Computed values

Lu₂MnCo₅B₂ (P4/mbm)
functional: r²SCAN
remark: the magnetic order is undecided
total magnetic moment per atom: 0.00 μB per atom